{"formula": "K3Na6As2P", "sg": "Immm", "xc": "PET-OMat-S (machine-learned potential)", "remark": "without LO-TO splitting", "highest-frequency Γ mode without LO–TO splitting [cm^-1]": 198}
{"formula": "ordered Sr₁.₅Ca₀.₅Li", "sg": "P4/mmm", "xc": "HSE06", "remark": "without LO-TO splitting", "highest-frequency Γ mode without LO–TO splitting [cm^-1]": 223}
{"formula": "ClN₃Pb", "sg": "P2₁/m", "case": "uniaxial strain ε = +0.8% along [001]", "xc": "r2SCAN", "remark": "without LO-TO splitting", "highest-frequency Γ mode without LO–TO splitting [cm^-1]": 2098}
{"formula": "Ag3VTe4", "sg": "P-43m", "xc": "PBEsol", "remark": "without LO-TO splitting", "highest-frequency Γ mode without LO–TO splitting [cm^-1]": 256}
{"formula": "AlNiRuTi", "sg": "F4̄3m", "xc": "PBEsol", "remark": "without LO-TO splitting", "highest-frequency Γ mode without LO–TO splitting [cm^-1]": 327}
{"formula": "ordered HgMnS₁.₅Te₀.₅", "sg": "Pm", "xc": "MACE-MPA-0 (machine-learned potential)", "remark": "without LO-TO splitting", "highest-frequency Γ mode without LO–TO splitting [cm^-1]": 279}
{"formula": "Ag₃FSe", "sg": "R3", "case": "with the lattice vectors of Ag₃SF", "xc": "r2SCAN", "remark": "without LO-TO splitting", "highest-frequency Γ mode without LO–TO splitting [cm^-1]": 299}
{"formula": "PbSc2SnO6", "sg": "R3", "xc": "MACE-MPA-0 (machine-learned potential)", "remark": "without LO-TO splitting", "highest-frequency Γ mode without LO–TO splitting [cm^-1]": 615}
{"formula": "Rh₂SrZn", "sg": "R3̄m", "xc": "r2SCAN", "remark": "without LO-TO splitting", "highest-frequency Γ mode without LO–TO splitting [cm^-1]": 237}
{"formula": "LiMg₂Ni", "sg": "P4/mmm", "xc": "PET-OMat-S (machine-learned potential)", "remark": "without LO-TO splitting", "highest-frequency Γ mode without LO–TO splitting [cm^-1]": 411}
{"formula": "Mg2Pb3S5", "sg": "R-3m", "case": "-2% uniaxial strain along [1-100]", "xc": "r2SCAN", "remark": "without LO-TO splitting", "highest-frequency Γ mode without LO–TO splitting [cm^-1]": 329}
{"formula": "Mo3WN2", "sg": "Pmm2", "case": "-1% uniaxial strain along [001]", "xc": "HSE06", "remark": "without LO-TO splitting", "highest-frequency Γ mode without LO–TO splitting [cm^-1]": 629}